When HfN₃Nb₂ (I4/mmm) is calculated with GGA-PBEsol, the density of electronic states g(E) within roughly 0.2 eV on either side of the Fermi level is 0.406 states/eV per atom, the direction-averaged Drude plasma frequency is 8.329 eV, the Drude ħω_p (ab-plane component) is 9.742 eV, the Drude plasma energy ħω_p along the c axis is 4.277 eV, the orientationally averaged ρλ figure of merit is 6.364 10⁻¹⁶ Ω m² and the basal-plane ρλ is 4.814 10⁻¹⁶ Ω m².